First-principles data

r2SCAN-D4/SMD//B3LYP-D4 run on aqueous reaction in which H2O2 oxidizes the silicon–silicon bond of SiF2-Si on an edge of the hydrogen-capped ten-silicon cage representing the silicon (100) face, stepwise oxidative pathway, 1 M etchant, 3 added explicit waters (remark: this method missed its lab check) finished: Gibbs free energy of the reactant complex relative to the separated reactants at 25 °C = 31.9 kJ/mol, ΔG_IM relative to the sum of the isolated reactants (adduct intermediate, T = 25 °C) = 28.8 kJ/mol, relative Gibbs energy of TS2 at 25 °C (forming Si-O, breaking Si-Si and O-O, transferring H, separated reactants = 0) = 19.9 kJ/mol, ΔG(separated reactants → product complex) at 25 °C = -487.0 kJ/mol
ωB97M-V/C-PCM//B3LYP-D4 run on Si(GeH3)2(SiH3)-H + H2O (aqueous Si-H cleavage, SiGe cluster model), associative mechanism, in pure water, 3 extra water molecules treated explicitly (remark: this method missed its lab check) finished: Gibbs free energy of the reactant complex relative to the separated reactants at 25 °C = 35.1 kJ/mol, ΔG_IM relative to the sum of the isolated reactants (adduct intermediate, T = 25 °C) = 123.6 kJ/mol, Gibbs free energy of TS2 (Si–H cleavage and 2 H transfers) relative to the separated reactants at 25 °C = 150.9 kJ/mol, ΔG(separated reactants → product complex) at 25 °C = -20.6 kJ/mol
LC-ωPBE-D3(BJ)/SMD//B3LYP-D4 run on the aqueous cleavage of the Si-N bond of Si(NH2)3-NHSi(OH)3 (a cluster model of silicon nitride) by acid hydrolysis with H3O⁺, 3 further explicit waters, etchant at 1 mol/L, associative path (remark: this method missed its lab check) finished: Gibbs free energy of the reactant complex relative to the separated reactants at 25 °C = -21.4 kJ/mol, G(TS1) − G(separated reactants) for Si–O formation at 25 °C = -2.6 kJ/mol, free-energy difference at 25 °C (first intermediate, an adduct, minus separated reactants) = -18.0 kJ/mol, Gibbs free energy of the second intermediate (adduct) relative to the separated reactants at 25 °C = -6.6 kJ/mol, ΔG‡ of TS3 (step with 2 H transfers) with respect to the separated reactants at 25 °C = -5.2 kJ/mol, Gibbs free energy change for forming the third intermediate (adduct) from the isolated reactants at 25 °C = -83.0 kJ/mol
r2SCAN-D4/SMD//B3LYP-D4 run on cleavage of the W–O bond by aqueous H2PO4⁻ in the WO2(OH)-OWO2OH cluster model of WO3, 1 M etchant, 3 more waters treated explicitly, bond from the metal to the incoming group forms first (remark: this method missed its lab check; includes the metal's uptake of water; the metal may hold too few waters; forms with a further bridge, which can be much lower, were left out) finished: Gibbs free energy of the reactant complex relative to the separated reactants at 25 °C = -52.2 kJ/mol, Gibbs energy with respect to the infinitely separated reactants of the intermediate with the bond intact and a new group other than water coordinated to the metal at 25 °C = -81.5 kJ/mol, ΔG(isolated reactants → transition state 2) for cleavage of the W–O bond at 25 °C = -38.7 kJ/mol, ΔG(separated reactants → product complex) at 25 °C = -45.7 kJ/mol
r2SCAN-D4/SMD//B3LYP-D4 run on Si–O bond scission in aqueous Si(OH)2F-OSi(OH)3, a molecular model of SiO2, by H2O with the aid of HF, explicit solvation by 3 further H2O, 1 mol dm⁻³ etchant, by an associative mechanism (remark: this method missed its lab check) finished: Gibbs free energy of the reactant complex relative to the separated reactants at 25 °C = 1.1 kJ/mol, ΔG_IM relative to the sum of the isolated reactants (adduct intermediate, T = 25 °C) = 36.2 kJ/mol, free energy at 25 °C of the transition state TS2 for Si–O cleavage with 3-fold H transfer relative to the reactants at infinite separation = 65.9 kJ/mol, ΔG(separated reactants → product complex) at 25 °C = 14.5 kJ/mol
r2SCAN-D4/SMD//B3LYP-D4 run on Si-O bond breaking by aqueous F⁻ etchant in the Si(OH)3-OHf(OH)3 cluster model of Hf silicate, explicit solvation by 3 further H2O, 1 mol dm⁻³ etchant, by an associative mechanism (remark: this method missed its lab check; includes the metal's uptake of water; the metal may hold too few waters; forms with a further bridge, which can be much lower, were left out) finished: Gibbs free energy of the reactant complex relative to the separated reactants at 25 °C = -53.4 kJ/mol, G(TS1) − G(separated reactants) for Si–F formation at 25 °C = 13.6 kJ/mol, ΔG_IM relative to the sum of the isolated reactants (adduct intermediate, T = 25 °C) = -19.6 kJ/mol, ΔG(isolated reactants → transition state 2) for cleavage of the Si–O bond at 25 °C = -4.8 kJ/mol, ΔG(separated reactants → product complex) at 25 °C = -31.4 kJ/mol
ωB97M-V/C-PCM//B3LYP-D4 run on acid-promoted hydrolysis of the Hf–N linkage in Hf(OH)3-NH2, a molecular model of surface-oxidised hafnium nitride, by H3O⁺ in the aqueous phase, 3 extra explicit H2O, [etchant] = 1 M, hydrolysis pathway (remark: this method missed its lab check; includes the metal's uptake of water; the metal may hold too few waters) finished: Gibbs free energy of the reactant complex relative to the separated reactants at 25 °C = -185.9 kJ/mol, Gibbs energy of activation Δ‡G from separated reactants (hafnium–nitrogen bond cleavage, T = 25 °C) = -116.4 kJ/mol, ΔG(separated reactants → product complex) at 25 °C = -174.4 kJ/mol
LC-ωPBE-D3(BJ)/SMD//B3LYP-D4 run on cleavage of the Si–O bond by aqueous HF2⁻ in the Si(OSiH3)(OH)2-OH cluster model of SiO2, explicit solvation by 3 further H2O, 1 mol dm⁻³ etchant, by an associative mechanism (remark: this method missed its lab check) finished: Gibbs free energy of the reactant complex relative to the separated reactants at 25 °C = 9.8 kJ/mol, Gibbs free energy difference ΔG at 25 °C of transition state 1 (Si-F formation accompanied by H transfer) with respect to the sum of the isolated reactants = 52.7 kJ/mol, free-energy difference at 25 °C (first intermediate, an adduct, minus separated reactants) = 34.6 kJ/mol, Gibbs free energy of TS2 (2 H transfers) relative to the separated reactants at 25 °C = 42.2 kJ/mol, Gibbs free energy of the second intermediate (adduct) relative to the separated reactants at 25 °C = 32.5 kJ/mol, free energy at 25 °C of the third activated complex (cleavage of the Si-O bond) with the separated reactants taken as zero = 38.6 kJ/mol
LC-ωPBE-D3(BJ)/SMD//B3LYP-D4 run on aqueous cleavage of the Sn-O bond of Sn(OH)3-OGa(OH)2(H2O) (a cluster model of an oxide of In, Ga, Zn or Sn, such as IGZO or ITO) by water, hydrolysis pathway, in pure water, 3 extra water molecules treated explicitly (remark: this method missed its lab check; includes the metal's uptake of water; the metal may hold too few waters; forms with a further bridge, which can be much lower, were left out) finished: Gibbs free energy of the reactant complex relative to the separated reactants at 25 °C = -58.0 kJ/mol, Gibbs energy of activation Δ‡G from separated reactants (tin–oxygen bond cleavage, T = 25 °C) = -15.1 kJ/mol, ΔG(separated reactants → product complex) at 25 °C = -32.2 kJ/mol
ωB97M-V/SMD//B3LYP-D4 run on the aqueous cleavage of the Si-N bond of SiF3-N(SiH3)2 (a cluster model of silicon nitride) by H3PO4 with H3O⁺, 3 further explicit waters, etchant at 1 mol/L, its parts already together, associative path (remark: this method missed its lab check) finished: Gibbs free energy of the reactant complex relative to the separated reactants at 25 °C = 27.2 kJ/mol, G(TS1) − G(separated reactants) for Si–O formation at 25 °C = 31.0 kJ/mol, free-energy difference at 25 °C (first intermediate, an adduct, minus separated reactants) = 18.9 kJ/mol, Gibbs free energy change from the isolated reactants to the second transition state (hydrogen transfer) at 25 °C = 35.4 kJ/mol, Gibbs free energy of the second intermediate (adduct) relative to the separated reactants at 25 °C = 15.5 kJ/mol, free energy at 25 °C of the third activated complex (cleavage of the Si-N bond) with the separated reactants taken as zero = 29.7 kJ/mol
ωB97M-V/SMD//B3LYP-D4 run on aqueous cleavage of the Si-O bond of Si(OH)2(O⁻)-OSiH3 (a cluster model of SiO2 in an alkali) by acid hydrolysis with H3O⁺, explicit solvation by 3 further H2O, 1 mol dm⁻³ etchant, by an associative mechanism (remark: this method missed its lab check) finished: Gibbs free energy of the reactant complex relative to the separated reactants at 25 °C = -66.4 kJ/mol, G(TS1) − G(separated reactants) for Si–O formation at 25 °C = -21.4 kJ/mol, free-energy difference at 25 °C (first intermediate, an adduct, minus separated reactants) = -22.3 kJ/mol, Gibbs free energy of the second intermediate (adduct) relative to the separated reactants at 25 °C = 8.9 kJ/mol, ΔG(separated reactants → product complex) at 25 °C = -48.9 kJ/mol
PBE0-D3(BJ)/SMD//B3LYP-D4 run on H3PO4-induced scission of the Si–O linkage of Si(OH)3-OH in the aqueous phase, explicit solvation by 3 further H2O, 1 mol dm⁻³ etchant, by an associative mechanism (remark: this method missed its lab check) finished: Gibbs free energy of the reactant complex relative to the separated reactants at 25 °C = 6.2 kJ/mol, G(TS1) − G(separated reactants) for Si–O formation at 25 °C = 51.8 kJ/mol, free-energy difference at 25 °C (first intermediate, an adduct, minus separated reactants) = 46.6 kJ/mol, Gibbs free energy change from the isolated reactants to the second transition state (hydrogen transfer) at 25 °C = 56.8 kJ/mol, Gibbs free energy of the second intermediate (adduct) relative to the separated reactants at 25 °C = 44.2 kJ/mol, free energy at 25 °C of the third activated complex (cleavage of the Si-O bond) with the separated reactants taken as zero = 48.0 kJ/mol